Computed values

r2SCAN predicts that CaSi2O5 [P-1] has a wavenumber of the most intense Raman band of 651 cm^-1, an area % of the strongest Raman peak of 8, a Raman efficiency dS/dΩ of the most intense line of 7.9 ×10⁻⁹ per cm per sr, a total Raman efficiency S_tot of 96 ×10⁻⁹ per cm per sr and an average high-frequency dielectric constant ε_∞ of 3.05.

r2SCAN+rVV10 and r2SCAN gives tetragonal Ag2CdI4 [I-42m, #121] a wavenumber of the most intense Raman band of 120 cm^-1, an area % of the strongest Raman peak of 29, a Raman efficiency dS/dΩ of the most intense line of 410 ×10⁻⁹ per cm per sr, a total Raman efficiency S_tot of 1400 ×10⁻⁹ per cm per sr and an average high-frequency dielectric constant ε_∞ of 4.50.

r2SCAN predicts that CuAl3Se5 [P1, #1] has a wavenumber of the most intense Raman band of 176 cm^-1, an area % of the strongest Raman peak of 25, a Raman efficiency dS/dΩ of the most intense line of 760 ×10⁻⁹ per cm per sr, a total Raman efficiency S_tot of 3100 ×10⁻⁹ per cm per sr and an average high-frequency dielectric constant ε_∞ of 6.11.

r2SCAN predicts that ordered Mg0.75Hg0.25S [Pmn21, #31] has a wavenumber of the most intense Raman band of 264 cm^-1, an area % of the strongest Raman peak of 31, a Raman efficiency dS/dΩ of the most intense line of 190 ×10⁻⁹ per cm per sr, a total Raman efficiency S_tot of 600 ×10⁻⁹ per cm per sr and an average high-frequency dielectric constant ε_∞ of 4.52.

r2SCAN predicts that BaAg2GeS4 [I-42m, #121] has a wavenumber of the most intense Raman band of 363 cm^-1, an area % of the strongest Raman peak of 61, a Raman efficiency dS/dΩ of the most intense line of 2300 ×10⁻⁹ per cm per sr, a total Raman efficiency S_tot of 3900 ×10⁻⁹ per cm per sr and an average high-frequency dielectric constant ε_∞ of 6.00.

r2SCAN+rVV10 and r2SCAN gives WO(P2O7) [C2/m, #12] a wavenumber of the most intense Raman band of 1030 cm^-1, an area % of the strongest Raman peak of 19, a Raman efficiency dS/dΩ of the most intense line of 170 ×10⁻⁹ per cm per sr, a total Raman efficiency S_tot of 880 ×10⁻⁹ per cm per sr and an average high-frequency dielectric constant ε_∞ of 3.39.

Experiment gives TiO2 (rutile, P42/mnm) an electronic permittivity of 7.37 (weighted mean over directions). r2SCAN gives baddeleyite TiO2 a wavenumber of the most intense Raman band of 239 cm^-1, an area % of the strongest Raman peak of 20, a Raman efficiency dS/dΩ of the most intense line of 1200 ×10⁻⁹ per cm per sr, a total Raman efficiency S_tot of 6300 ×10⁻⁹ per cm per sr and an average high-frequency dielectric constant ε_∞ of 6.89.

r2SCAN gives RbSbB2O6 [Cc, #9] a wavenumber of the most intense Raman band of 191 cm^-1, an area % of the strongest Raman peak of 21, a Raman efficiency dS/dΩ of the most intense line of 62 ×10⁻⁹ per cm per sr, a total Raman efficiency S_tot of 290 ×10⁻⁹ per cm per sr and an average high-frequency dielectric constant ε_∞ of 2.89.

r2SCAN+rVV10 and r2SCAN gives YCuTe2 [P3m1, #156] a wavenumber of the most intense Raman band of 111 cm^-1, an area % of the strongest Raman peak of 31, a Raman efficiency dS/dΩ of the most intense line of 3200 ×10⁻⁹ per cm per sr, a total Raman efficiency S_tot of 10000 ×10⁻⁹ per cm per sr and an average high-frequency dielectric constant ε_∞ of 10.79.

r2SCAN predicts that Ca3Ti2O7 [Cmc21] has a wavenumber of the most intense Raman band of 125 cm^-1, an area % of the strongest Raman peak of 21, a Raman efficiency dS/dΩ of the most intense line of 440 ×10⁻⁹ per cm per sr, a total Raman efficiency S_tot of 2100 ×10⁻⁹ per cm per sr and an average high-frequency dielectric constant ε_∞ of 4.88.

r2SCAN predicts that ordered GaSb0.5P0.5 [I-42d, #122] has a wavenumber of the most intense Raman band of 194 cm^-1, an area % of the strongest Raman peak of 32, a Raman efficiency dS/dΩ of the most intense line of 4000 ×10⁻⁹ per cm per sr, a total Raman efficiency S_tot of 13000 ×10⁻⁹ per cm per sr and an average high-frequency dielectric constant ε_∞ of 12.23.

r2SCAN+rVV10 and r2SCAN gives β-Cu2HgI4 a wavenumber of the most intense Raman band of 125 cm^-1, an area % of the strongest Raman peak of 47, a Raman efficiency dS/dΩ of the most intense line of 15000 ×10⁻⁹ per cm per sr, a total Raman efficiency S_tot of 31000 ×10⁻⁹ per cm per sr and an average high-frequency dielectric constant ε_∞ of 6.47.

r2SCAN predicts that Na3B3O4(OH)4 [Cc, #9] has a wavenumber of the most intense Raman band of 3418 cm^-1, an area % of the strongest Raman peak of 14, a Raman efficiency dS/dΩ of the most intense line of 21 ×10⁻⁹ per cm per sr, a total Raman efficiency S_tot of 150 ×10⁻⁹ per cm per sr and an average high-frequency dielectric constant ε_∞ of 2.30.

r2SCAN predicts that ZnBeSi2N4 [I-4, #82] has a wavenumber of the most intense Raman band of 625 cm^-1, an area % of the strongest Raman peak of 66, a Raman efficiency dS/dΩ of the most intense line of 87 ×10⁻⁹ per cm per sr, a total Raman efficiency S_tot of 130 ×10⁻⁹ per cm per sr and an average high-frequency dielectric constant ε_∞ of 4.61.

In experiments on SiC (R3m), the electronic permittivity is 6.52 (15R, in the basal plane, 300 K). r2SCAN predicts that 15R-SiC [R3m, #160] has a wavenumber of the most intense Raman band of 788 cm^-1, an area % of the strongest Raman peak of 33, a Raman efficiency dS/dΩ of the most intense line of 51 ×10⁻⁹ per cm per sr, a total Raman efficiency S_tot of 150 ×10⁻⁹ per cm per sr and an average high-frequency dielectric constant ε_∞ of 6.61.

r2SCAN gives AgAlGeS4 [I-4, #82] a wavenumber of the most intense Raman band of 294 cm^-1, an area % of the strongest Raman peak of 34, a Raman efficiency dS/dΩ of the most intense line of 1100 ×10⁻⁹ per cm per sr, a total Raman efficiency S_tot of 3100 ×10⁻⁹ per cm per sr and an average high-frequency dielectric constant ε_∞ of 5.28.

r2SCAN gives Ti2FePtSb2 [I-42d, #122] a wavenumber of the most intense Raman band of 201 cm^-1, an area % of the strongest Raman peak of 15, a Raman efficiency dS/dΩ of the most intense line of 2800 ×10⁻⁹ per cm per sr, a total Raman efficiency S_tot of 18000 ×10⁻⁹ per cm per sr and an average high-frequency dielectric constant ε_∞ of 19.27.

r2SCAN predicts that monoclinic Ca2Nb2O7 has a wavenumber of the most intense Raman band of 75 cm^-1, an area % of the strongest Raman peak of 9, a Raman efficiency dS/dΩ of the most intense line of 200 ×10⁻⁹ per cm per sr, a total Raman efficiency S_tot of 2100 ×10⁻⁹ per cm per sr and an average high-frequency dielectric constant ε_∞ of 4.47.

r2SCAN predicts that KH4C2PO6 [P21] has a wavenumber of the most intense Raman band of 2492 cm^-1, an area % of the strongest Raman peak of 11, a Raman efficiency dS/dΩ of the most intense line of 30 ×10⁻⁹ per cm per sr, a total Raman efficiency S_tot of 280 ×10⁻⁹ per cm per sr and an average high-frequency dielectric constant ε_∞ of 2.31.

r2SCAN gives hexagonal perovskite Ba5Ta4O15 a wavenumber of the most intense Raman band of 764 cm^-1, an area % of the strongest Raman peak of 42, a Raman efficiency dS/dΩ of the most intense line of 370 ×10⁻⁹ per cm per sr, a total Raman efficiency S_tot of 880 ×10⁻⁹ per cm per sr and an average high-frequency dielectric constant ε_∞ of 4.39.

r2SCAN+rVV10 and r2SCAN gives ZnBeTe2 [R3m, #160] a wavenumber of the most intense Raman band of 152 cm^-1, an area % of the strongest Raman peak of 34, a Raman efficiency dS/dΩ of the most intense line of 410 ×10⁻⁹ per cm per sr, a total Raman efficiency S_tot of 1200 ×10⁻⁹ per cm per sr and an average high-frequency dielectric constant ε_∞ of 7.34.

r2SCAN predicts that SrB2S4 [P21/c, #14] has a wavenumber of the most intense Raman band of 397 cm^-1, an area % of the strongest Raman peak of 17, a Raman efficiency dS/dΩ of the most intense line of 110 ×10⁻⁹ per cm per sr, a total Raman efficiency S_tot of 640 ×10⁻⁹ per cm per sr and an average high-frequency dielectric constant ε_∞ of 4.84.

r2SCAN gives Sr6Bi2O11 [P1, #1] a wavenumber of the most intense Raman band of 620 cm^-1, an area % of the strongest Raman peak of 20, a Raman efficiency dS/dΩ of the most intense line of 390 ×10⁻⁹ per cm per sr, a total Raman efficiency S_tot of 2000 ×10⁻⁹ per cm per sr and an average high-frequency dielectric constant ε_∞ of 3.85.

r2SCAN predicts that Ag2AlBSe4 [I-4, #82] has a wavenumber of the most intense Raman band of 183 cm^-1, an area % of the strongest Raman peak of 34, a Raman efficiency dS/dΩ of the most intense line of 900 ×10⁻⁹ per cm per sr, a total Raman efficiency S_tot of 2700 ×10⁻⁹ per cm per sr and an average high-frequency dielectric constant ε_∞ of 7.03.

r2SCAN predicts that Al4CO4 [Cmc21, #36] has a wavenumber of the most intense Raman band of 184 cm^-1, an area % of the strongest Raman peak of 16, a Raman efficiency dS/dΩ of the most intense line of 12 ×10⁻⁹ per cm per sr, a total Raman efficiency S_tot of 79 ×10⁻⁹ per cm per sr and an average high-frequency dielectric constant ε_∞ of 3.14.

r2SCAN+rVV10 and r2SCAN gives CaHPO4·2H2O [Cc] a wavenumber of the most intense Raman band of 3359 cm^-1, an area % of the strongest Raman peak of 19, a Raman efficiency dS/dΩ of the most intense line of 45 ×10⁻⁹ per cm per sr, a total Raman efficiency S_tot of 230 ×10⁻⁹ per cm per sr and an average high-frequency dielectric constant ε_∞ of 2.47.

r2SCAN predicts that ordered MgSn0.5Si0.5N2 [I-42m, #121] has a wavenumber of the most intense Raman band of 623 cm^-1, an area % of the strongest Raman peak of 69, a Raman efficiency dS/dΩ of the most intense line of 640 ×10⁻⁹ per cm per sr, a total Raman efficiency S_tot of 930 ×10⁻⁹ per cm per sr and an average high-frequency dielectric constant ε_∞ of 4.94.

r2SCAN+rVV10 and r2SCAN gives BiInTe [Pnma, #62] a wavenumber of the most intense Raman band of 91 cm^-1, an area % of the strongest Raman peak of 51, a Raman efficiency dS/dΩ of the most intense line of 95000 ×10⁻⁹ per cm per sr, a total Raman efficiency S_tot of 190000 ×10⁻⁹ per cm per sr and an average high-frequency dielectric constant ε_∞ of 14.46.

r2SCAN gives defect chalcopyrite ZnGa2S4 a wavenumber of the most intense Raman band of 231 cm^-1, an area % of the strongest Raman peak of 60, a Raman efficiency dS/dΩ of the most intense line of 1000 ×10⁻⁹ per cm per sr, a total Raman efficiency S_tot of 1700 ×10⁻⁹ per cm per sr and an average high-frequency dielectric constant ε_∞ of 5.51.

r2SCAN predicts that Pb3ZrTi2O9 [Cm] has a wavenumber of the most intense Raman band of 160 cm^-1, an area % of the strongest Raman peak of 13, a Raman efficiency dS/dΩ of the most intense line of 450 ×10⁻⁹ per cm per sr, a total Raman efficiency S_tot of 3500 ×10⁻⁹ per cm per sr and an average high-frequency dielectric constant ε_∞ of 5.96.

r2SCAN+rVV10 and r2SCAN predicts that In2SiF6 [Fmmm, #69] has a wavenumber of the most intense Raman band of 121 cm^-1, an area % of the strongest Raman peak of 68, a Raman efficiency dS/dΩ of the most intense line of 460 ×10⁻⁹ per cm per sr, a total Raman efficiency S_tot of 680 ×10⁻⁹ per cm per sr and an average high-frequency dielectric constant ε_∞ of 3.32.

r2SCAN+rVV10 and r2SCAN predicts that Ba5As2O2 [Ima2, #46] has a wavenumber of the most intense Raman band of 157 cm^-1, an area % of the strongest Raman peak of 22, a Raman efficiency dS/dΩ of the most intense line of 690 ×10⁻⁹ per cm per sr, a total Raman efficiency S_tot of 3100 ×10⁻⁹ per cm per sr and an average high-frequency dielectric constant ε_∞ of 6.56.